Calculated properties

compound; space group; system; method; formation energy [eV/atom]; expt.
SiHBr; #12; -; r²SCAN+D4; -0.34; -
MgS; #186; -; r2SCAN; -1.65; MgS (Fm-3m): formation enthalpy = -346 kJ/mol (298.15 K)
Cs2HfO3; Cmcm; -; r²SCAN+rVV10; -2.76; -
Pr2Ni5B4; #12; -; r2SCAN; -0.47; -
LaCu2N2; #119; without spin polarization; r2SCAN; -0.36; -
Li2SrAl; Fm-3m; -; r2SCAN; -0.07; -
BaYAgO3; C2/m; -; r2SCAN; -2.55; -
KBaP; #216; -; r2SCAN; -0.88; -
RbLuS2; #166; -; r2SCAN; -2.10; -
Sr3GeN; #62; -; r2SCAN; -0.68; -
1H-CaAlSi; P-6m2; -; r²SCAN+rVV10; -0.45; -
Mg4Pt3Sb4; #215; -; r2SCAN; -0.68; -